Simulation summary

Formula & Space group & System & Functional & Remark & Result \\
\hline
indium gallium zinc oxide & R3m & substitutional cobalt impurity at the gallium site ($\mathrm{Co_{Ga}}$) & r2SCAN with HSE06 band edges & not converged with the cell's size; less sure for a partly filled d or f shell; the host's gap may be too narrow; this method missed its lab check & (2+/+) charge transition level above the VBM 0.45 eV; (2+/+) charge transition level below the CBM 2.58 eV \\
(100) HfF$_4$ surface & - & ligand transfer F* + B(CH3)3 → CH3* + BF(CH3)2, which hands CH3 to a top Hf atom (originally bonded to 6 F), A = 1.52 nm² per surface cell & HSE06-D3(BJ)//r2SCAN+rVV10 & not checked against measurements & pre-reaction adsorption energy, negative for a bound state -0.36 eV; ΔE (separated reactants → separated products) 0.64 eV; energy change from the separated reactants to the products as adsorbed, desorption not included -0.06 eV; energy of the desorbed gaseous product relative to its adsorbed state 0.70 eV \\
the gas-phase reaction ZrCl(OH)3 → Zr(OH)3 + Cl & - & - & PBE0-D3(BJ) & not checked against measurements & bond dissociation enthalpy at 298 K 493.1 kJ/mol; entropy of reaction at 298 K and 1 bar 125 J/(mol K) \\
a-InGaZnO (In:Ga:Zn = 4:1:1) & - & O atom (bonded to 3 In and 1 Ga; 3.86 Å from the defect) at an O vacancy holding one H (charge +1; as H on metal; the missing O was bonded to 4 In; nearest metals In at 2.0 Å, In at 2.3 Å, In at 2.6 Å, In at 2.6 Å and In at 3.5 Å) & DFT-r2SCAN & such values missed their lab check; a learned potential made the glass & ¹⁷O NMR quadrupolar coupling parameter C_Q -1.92 MHz; EFG asymmetry parameter η 0.78 \\
W (110), bare & - & tetrakis(tert-butoxo)hafnium adsorbed on a full inhibitor layer of bis(dimethylamino)dimethylsilane (bound by SiMe2(NMe2)2 → SiC4H12N* + C2H6N*; 1.3 per nm²), slab cell with a surface area of 1.48 nm² & rev-vdW-DF2//r2SCAN+rVV10 & not checked against measurements & adsorption energy of the intact molecule, negative when bound -0.76 eV \\
gaseous Al(NCO) & - & name: (isocyanato)aluminium & ωB97M-V//ωB97X-D3(BJ) & - & ground-state multiplicity 1 \\
clean monoclinic ZrO$_2$($\bar{1}$11) surface & - & surface O atom (bonded to 2 Zr, and to Si of the adsorbate; 0.1 Å above the adsorbate-free surface's top heavy atom) beside reacted SiH2Cl2 (split into ClH2Si (on O and Zr) and Cl (on Zr)), 0.75 nm⁻² coverage & PBEsol ΔSCF on r2SCAN+rVV10 geometries & its lab check passed, but had no case like this; other products may be lower & O 1s XPS binding energy referred to the vacuum level of the surface before adsorption and calibrated to a single measured peak 536.48 eV; O 1s BE shift from the substrate signal 1.14 eV \\
disilicon dinitride oxide & - & O recoil, sinoite structure, c < b < a, PKA bonded to 2 Si, 200-atom supercell, 0 K, recoil away from a neighbor about 3° off their bond axis, 29° from the direction to a bonded neighbor, 99° from the c axis, impact parameter 0.5 Å with the N atom 2.7 Å ahead & r2SCAN molecular dynamics & this method missed its lab check in oxides & displacement threshold energy E$_d$ for creating a stable defect of any kind 19.7 eV; E$_d$ (Frenkel defect, not necessarily of the primary knock-on atom) 19.7 eV \\
wurtzite gallium nitride & - & aluminum-nitrogen pair ($\mathrm{Al_{Ga}}$–$\mathrm{N_{i}}$), charge +2, spin 1/2, about C1 symmetry, nucleus: N with 1 N at 1.18 Å and 2 Ga at 2.06 to 2.12 Å, 1.18 Å from the atom with the most spin & r2SCAN on HSE06 geometries & - & C$_Q$(¹⁴N) 4.12 MHz; atomic spin population (Voronoi partitioning) 0.267 electrons \\
net deposition reaction 2RuH$_2$(PF$_3$)$_4$(g) + 6SiH$_3$Cl(g) = Ru$_2$Si$_3$(s) + 8PF$_3$(g) + 3SiCl$_2$(g) + 11H$_2$(g) & - & - & rev-vdW-DF2 & this method missed its lab check, putting depositions too far uphill & ΔE$_{el}$ for the reaction 4.59 eV; Gibbs free energy change at 200 °C for gaseous reactants and products each at 1 bar -5.38 eV; Gibbs free energy change at 300 °C for gaseous reactants and products each at 1 bar -7.24 eV; Gibbs free energy change at 400 °C for gaseous reactants and products each at 1 bar -9.10 eV \\
TiSi2 & Fddd & Si vacancy, with a the shortest axis and c the longest & r2SCAN + dilute-defect thermodynamics & not checked against measurements & E$_f$,eff (low T, stoichiometric composition) 2.47 eV \\
α-quartz silica & P3$_2$21 & phosphorus-vacancy pair ($\mathrm{P_{Si}}$–$\mathrm{V_{Si}}$), charge 0, spin 1/2, about C1 symmetry, nucleus: Si with 4 O at 1.60 to 1.69 Å, 2.44 Å from the atom with the most spin & PBEsol on HSE06 geometries & the isotropic part lacks core polarization & A$_{iso}$(²⁹Si) 10.6 MHz; ²⁹Si anisotropic HFCC A$_{aniso}$ (A∥ = A$_{iso}$ + 2A_aniso) 0.87 MHz \\
silicon nitride wet-etch step in which aqueous H$_3$O⁺ breaks the Si-N bond of the model cluster Si(NH$_2$)$_2$F-N(SiH$_3$)$_2$ by acid hydrolysis & - & associative attack at 1 molar etchant, with 3 more water molecules included explicitly & ωB97M-V/C-PCM//B3LYP-D4 & this method missed its lab check & relative Gibbs energy of TS4 (Si-O bond forming, 25 °C, separated reactants = 0) -44.6 kJ/mol; ΔG for forming the fourth intermediate, an adduct, from the isolated reactants at 25 °C -56.7 kJ/mol; Gibbs free energy of the fifth transition state (3 H transfers) relative to the separated reactants at 25 °C -3.9 kJ/mol; ΔG(INT5, adduct) at 25 °C relative to separated reactants -68.0 kJ/mol; Gibbs energy of the sixth activated complex (Si-N cleavage) minus the summed Gibbs energies of the isolated reactants at 25 °C -52.4 kJ/mol; Gibbs free energy of the product complex relative to the separated reactants at 25 °C -96.9 kJ/mol \\
the reaction SiCl(CH3)2* → Si(CH3)2* + Cl* on Ir(111) & - & - & rev-vdW-DF2 & - & d$_{TS}$(Si-Cl), breaking bond 2.56 Å; ν‡ (magnitude of the imaginary frequency, fixed slab) 81 cm-1; net charge on the adsorbate at the saddle point (Bader partitioning) 0.49 e; zero-point energy correction to the forward activation energy -0.02 eV \\
the gas-phase reaction HN(CH3)2 + cyclo[OSiH2OSiH2] → CH3N(CH3)SiH2OSiH2OH & - & second reactant: a molecular model of a siloxane ring of two Si; surface modeled: silica & CCSD(T)//ωB97X-D3(BJ) & not checked against measurements & enthalpy of reaction at 298 K -90.3 kJ/mol \\
a-Al$_2$O$_3$/a-InGaZnO$_4$ stack & - & Zn atom (bonded to 4 O at 1.90 to 2.12 Å; 3.5 Å into the amorphous InGaZnO4 from the interface) in a stack & HSE06 ΔSCF & atoms' shifts narrowly missed their lab check; one small model of the interface & Zn 2p binding energy shift relative to the average inside the amorphous InGaZnO$_4$ -0.32 eV \\